First-principles data

Calculations on the gas-phase dissociative electron attachment e⁻ + iBu → Me2C=CH2 + H⁻ (parent molecule: isobutyl radical) with ωB97M-V//ωB97X-D3(BJ) (remark: not checked against measurements) yield a thermochemical threshold energy at 0 K of 0.49 eV.

Calculations on the reaction Al(CH3CH(CH2)CH3)2(CH3)* → Al(CH3CH(CH2)CH3)2* + CH3* on Al-terminated Al3Ta(110) with r²SCAN+rVV10//rev-vdW-DF2 (remark: the same calculation in rev-vdW-DF2 missed its lab check) yield an energy of the transition state relative to the gas-phase reactant of -1.16 eV.

With r²SCAN on r²SCAN+rVV10 geometries, we obtain for a surface Ni atom (bonded to 6 Al and 4 Ni, and to C of the adsorbate; level with the adsorbate-free surface's top heavy atom; one of 2 alike) beside intact adsorbed Mo(CO)6 on pristine NiAl (110) facet (adsorbate coverage of 1.08 per nm²) (remark: at best metastable, as a reacted form is lower) a Bader charge of Ni (ground state) of -1.22 e and a Bader charge of Ni (with the core hole, counting its charge) of -0.58 e.

Calculations on crystalline SiGe (F-43m) containing 6.25 Tl_Si impurities per hundred Si sites (1.5×10²¹ cm⁻³) (ordered alloy, neutral dopants in a periodic supercell, undoped r2SCAN lattice parameters, without SOC) with HSE06 on r²SCAN geometries (remark: not checked against measurements; the mass is rough, as the band is strongly mixed) yield a band velocity relative to the undoped band's (corrected for the array's band folding, at the Fermi surface) of 0.98.

With DD-r²SCAN, we obtain for Bi on Zn's site in wurtzite ZnO (P63mc) (in its lowest form at each charge) (remark: not checked against measurements) a lowest principal value of the elastic dipole (positive if it expands the crystal) (charge +1, Fermi level at the valence band top) of 13.4 eV, a middle principal value of the elastic dipole (positive if it expands the crystal) (charge +1, Fermi level at the valence band top) of 14.8 eV and a highest principal value of the elastic dipole (positive if it expands the crystal) (charge +1, Fermi level at the valence band top) of 14.8 eV.

With rev-vdW-DF2//r²SCAN+rVV10, we obtain for F2 on an initially clean (100) surface of MgO (coverage 0.71 per nm², reacted: split into 2 × F (on Mg), 1 F-F bond opened) (remark: not checked against measurements) a reactive adsorption energy from the gas (negative if exothermic) of -4.04 eV.

With ωB97M-V/C-PCM//B3LYP-D4, we obtain for the cleavage of the Si–Si bond in the Si cluster model Si(OH)3-SiH3 by HF in water (no further explicit waters, etchant at 1 mol/L, an alternative to the lowest path found, dissociative path) (remark: this method missed its lab check) a Gibbs energy barrier at 25 °C (largest rise from the reactants or any minimum reached first) of 178.4 kJ/mol.

With HSE06 on r²SCAN geometries, we obtain for an O atom (neighbours Ga at 1.88 Å (which has 3 O), In at 2.15 Å (6 O), In at 2.16 Å (5 O); 2.87 Å from the defect) at an O vacancy (charge +1; the missing O was bonded to 1 In and 2 Ga; nearest metals Ga at 1.8 Å, In at 2.0 Å, Ga at 2.2 Å, Zn at 3.4 Å and In at 3.6 Å) in amorphous In-Ga-Zn oxide (In:Ga:Zn = 2:1:1) (remark: not checked against measurements; a learned potential made the glass; this form is never the stable one in HSE06) an isotropic ¹⁷O hyperfine coupling of -47.6 MHz, a principal ¹⁷O hyperfine value (smallest in size) of -39.5 MHz, a principal ¹⁷O hyperfine value (middle in size) of -40.0 MHz and a principal ¹⁷O hyperfine value (largest in size) of -63.2 MHz.

Calculations on a Fe interstitial defect in Si (charge +1, spin 3/2, about C3v symmetry, nucleus: Si with 4 Si at 2.35 to 2.36 Å, 4.56 Å from the atom with the most spin, mean of 3 alike) with HSE06 hybrid DFT (remark: the isotropic part lacks core polarization) yield a principal ²⁹Si hyperfine value (smallest in size) of -2.49 MHz, a principal ²⁹Si hyperfine value (middle in size) of -2.58 MHz and a principal ²⁹Si hyperfine value (largest in size) of -3.72 MHz.

With CCSD(T)//ωB97X-D3(BJ), we obtain for the gas-phase dissociative ionization e⁻ + tBuCOOH → (CH3)3CCO⁺ + OH + 2 e⁻ (parent molecule: pivalic acid) a thermochemical threshold energy at 0 K of 11.03 eV.

With ωB97M-V/SMD//B3LYP-D4, we obtain for the aqueous oxidation of the Si-Si bond of Si(SiH3)2(OH)-SiH3 (a cluster model of silicon) by H2O2 with HCl (3 further explicit waters, etchant at 1 mol/L, its parts already together, an alternative to the lowest path found, one-step oxidation) (remark: this method missed its lab check; probably too high, as this functional overestimates saddles with a long O-O bond) a Gibbs energy barrier at 25 °C (largest rise from the reactants or any minimum reached first) of 130.4 kJ/mol.

With r2SCAN meta-GGA, we obtain for an O atom (bonded to 4 In; 3.28 Å from the defect) at an O vacancy holding one H (charge -1; as H on metal; the missing O was bonded to 3 In; nearest metals In at 1.4 Å, In at 1.9 Å, In at 2.3 Å, In at 3.1 Å and In at 3.8 Å) in amorphous In2O3 (a-In2O3) (remark: not checked against measurements; a learned potential made the glass; metals trap two of the electrons, and in HSE06 such forms are almost never as stable as charge +1; without the cell's charged background, about 0.2 eV higher per unit of positive charge; with the core hole its sign may differ) an initial-state O 1s binding-energy shift (relative to its element's mean in the defect-free film) of -0.40 eV and an initial-state O 1s binding-energy shift (relative to the same atom without the defect) of -0.04 eV.